DFT results

When BeN2Si (No. 19) is calculated with a calculation of effective masses (r2SCAN on HSE06's structure, without spin-orbit coupling), the magnitude of the exchange splitting of the conduction band edge is 0.00 eV, the splitting between the lowest and next conduction bands at the conduction band minimum is 0.55 eV, the minimum splitting between the top two valence bands near the VBM is 0.07 eV, the minimum eigenvalue of the hole effective-mass tensor is 1.86 mₑ, the maximum eigenvalue of the hole effective-mass tensor is 2.60 mₑ and the depth of the highest opposite-spin valence state below the valence band maximum is 0.00 eV.